Simulation summary

DD-RSH-CAM run on 2H-MoS2, Gd-on-Mo substitution finished: distance from the Gd atom to its nearest neighbour, S (charge 0) = 2.60 Å, displacement of the Gd atom from the lattice site (charge 0) = 0.03 Å, distance from the Gd atom to its nearest neighbour, S (charge -1) = 2.60 Å, displacement of the Gd atom from the lattice site (charge -1) = 0.02 Å, distance from the Gd atom to its nearest neighbour, S (charge -2) = 2.60 Å, displacement of the Gd atom from the lattice site (charge -2) = 0.02 Å